Computed values

In experiments on the (110) surface of InSb (F-43m), the ionisation energy is 4.77 eV (single crystal, (110) face, 300 K, p-type, 5e14 cm-3, photoelectric emission).
Q: What does DFT (r2SCAN) give for a (110) slab of indium monoantimonide (InSb) (7.0 Å slab)?
A: The IP is 4.80 eV.

Q: What does DFT (PBEsol) give for the (010) surface of MgCd2Te3 [Imm2] (13.7 Å film)?
A: The ⟨d_NN⟩ is 2.773 angstrom, the extent of the slab's atomic coordinates along the surface normal is 11.86 angstrom and the shortest interatomic distance is 2.757 angstrom.

Q: What does DFT (PBEsol) give for neutral Al on the As site in ordered AlAs0.5Sb0.5 [P3m1, no. 156] (36 atoms per supercell, pure elements as reference)?
A: The defect formation energy is 3.10 eV.

Q: What does optB88-vdW give for SnSi2Ge3 [P3m1, no. 156]?
A: The mean density of states in a window of roughly ±0.4 eV centred on E_F is 0.093 states/eV per atom.

Task: estimate the vdW-DF-C09 result for a neutral missing Pd atom (6-fold site) in Pd2KO3 [R-3m, no. 166] (24 atoms per supercell, pure elements as reference) (remark: doubtful: it includes the strain energy of another functional's geometry).
Answer: defect formation energy 2.88 eV

Q: What does DFT (PBEsol) give for a neutral N vacancy in HfNbN2 [P3m1] (36-atom cell)?
A: The mean radial shift ⟨Δr⟩ of the defect's first neighbours (negative if inward) is 0.004 angstrom and the displacement d_max of the most displaced host atom is 0.069 angstrom.

Task: estimate the DFT (PBE) result for a (100) slab of ordered PbSe0.6Te0.4 [C2/m, no. 12] (12.9 Å slab).
Answer: conduction band minimum below the vacuum level 4.03 eV

Task: estimate the MACE-MPA-0 (machine-learned potential) result for K2NiF4-type dibarium stannate.
Answer: formation enthalpy -2.47 eV per atom

Q: What does PET-OMat-S+D3(BJ) (machine-learned potential) give for In8Te2Se3S3 [P3m1]?
A: The formation enthalpy is -0.45 eV per atom.

Q: What does MS2 give for ordered TiNiSi0.5Ge0.5 [Pmn21, no. 31] (remark: doubtful: it includes the strain energy of another functional's geometry)?
A: The mixing enthalpy with respect to Pnma TiNiGe and Pnma TiNiSi is -0.096 meV atom⁻¹.

Task: estimate the PBE+D3 result for a (100) slab of ordered Ga0.2Al0.8As [I-4, no. 82] (18.0 Å slab).
Answer: calculated minimum direct energy gap 0.708 eV

Measurements on MgO (NaCl type, Fm-3m) find a band gap of 8.0 eV.
Q: What does PBE+D3(BJ) give for h-magnesium monoxide?
A: The calculated widest gap in the density of states around E_F is 3.307 eV and the calculated energy of the lowest unoccupied state relative to the highest occupied state is 3.307 eV.

Measurements on In0.5Al0.5N (alloy, wurtzite, P63mc) find an optical gap of 2.56 eV (film, sputtered on sapphire, degenerate n-type 10^20-10^21 cm-3, Burstein-Moss shifted).
Q: What does DFT (PBEsol) give for a neutral missing Al atom in ordered In0.5Al0.5N [P3m1, no. 156] (36-atom host supercell) (remark: doubtful: the moment doesn't fit the electron count, so bands are partly filled on this k-mesh)?
A: The calculated widest gap in the density of states around E_F is 0.709 eV and the calculated energy of the lowest unoccupied state relative to the highest occupied state is 0.000 eV.

Q: What does DFT (PBEsol) give for a (010) slab of Hg2CdTe3 [Imm2, no. 44] (13.8 Å slab)?
A: The ⟨d_NN⟩ is 2.776 angstrom, the extent of the slab's atomic coordinates along the surface normal is 11.92 angstrom and the shortest interatomic distance is 2.763 angstrom.

Q: What does DFT (PBE) give for a (100) slab of FeNi [C2/m, no. 12] (16.4 Å slab)?
A: The surface energy is 2.02 J m-2.

Q: What does DFT (r2SCAN) give for a (11-20) slab of GeSi4C [P3m1, no. 156] (7.3 Å slab)?
A: The work function φ is 4.96 eV.

Task: estimate the DFT (PBEsol) result for W substituting for V in VMoB4 [Pmmm] (1 in 4).
Answer: mean density of states in a window of roughly ±0.4 eV centred on E_F 0.463 states/eV per atom

Q: What does DFT (PBE) give for a neutral missing Na atom in ordered Na0.5Li0.5NbO3 [R3, no. 146] (40-atom host supercell) (remark: doubtful: the moment doesn't fit the electron count, so bands are partly filled on this k-mesh)?
A: The total spin magnetic moment of the cell is 0.897 μB and the maximum local spin moment is 0.057 μB.

Task: estimate the RPBE result for a neutral missing N atom in Ga4AsN3 [P-43m, no. 215] (32 atoms per supercell, pure elements as reference) (remark: doubtful: it includes the strain energy of another functional's geometry).
Answer: defect formation energy -0.07 eV

Task: estimate the EAM (force field) result for Cr3Si-type AlMo3.
Answer: B_0 211 GPa

Task: estimate the RPBE result for a (0001) slab of α-quartz germanium oxide [P3221, no. 154] (7.6 Å slab).
Answer: conduction band minimum below the vacuum level 5.07 eV

Q: What does DFT (r2SCAN) give for a 2D sheet of ZrSeTe [P3m1, no. 156] (2 layers thick)?
A: The work function φ is 4.98 eV.

Task: estimate the DFT (LDA) result for zirconium disilicide (ZrSi2) [Fddd, no. 70].
Answer: mean density of states in a window of roughly ±0.4 eV centred on E_F 0.358 states/eV per atom

Task: estimate the DFT (PBE) result for ZrHf2CN2 [P-3m1, no. 164].
Answer: volume per atom 12.2 A^3/atom

Task: estimate the MACE-MPA-0 (machine-learned potential) result for a (11-20) slab of B2NP [P3m1, no. 156] (4.3 Å slab).
Answer: surface energy 0.68 J m-2

Task: estimate the DFT (r2SCAN) result for a (100) slab of Ga3Zr [I4/mmm, no. 139] (5.9 Å slab).
Answer: work function φ 4.14 eV

Task: estimate the HSEsol result for Si-site Sb in tribarium silicate (Ba3SiO5) [I4/mcm, no. 140] (1 out of 4).
Answer: calculated energy of the lowest unoccupied state relative to the highest occupied state 1.786 eV, total spin magnetic moment of the cell 1 μB and maximum local spin moment 0.246 μB

Task: estimate the DFT (PBE) result for a neutral missing Hf atom (site 2 of 2) in ordered Sn0.5Si0.5HfO4 [Imm2, no. 44] (24-atom host supercell).
Answer: calculated widest gap in the density of states around E_F 2.176 eV and calculated energy of the lowest unoccupied state relative to the highest occupied state 0.000 eV

Task: estimate the DFT (PBEsol) result for Ga6PAs5 [P3m1, no. 156].
Answer: elastic constant C13 29.80 GPa, elastic constant C33 160.8 GPa, elastic constant C44 35.83 GPa, Poisson's ratio ν_H in the Hill approximation 0.245 and empirical Vickers hardness estimate 6.679 GPa

Q: What does DFT (PBEsol) give for the (11-20) surface of Hg2STe [R3m] (8.8 Å film)?
A: The conduction band minimum below the vacuum level is 4.50 eV.

Q: What does DFT (r2SCAN) give for Mg-site Al (site 3 of 4) in ZnMg2O3 [P3m1, no. 156] (25% Al-doped) (remark: doubtful)?
A: The calculated widest gap in the density of states around E_F is 1.063 eV.

Q: What does DFT (PBEsol) give for neutral Sn on the Ge site (site 5 of 5) in ordered Sn0.125Ge0.875 [Amm2, no. 38] (supercell of 32 atoms, under tin-rich conditions)?
A: The defect formation energy is 0.02 eV.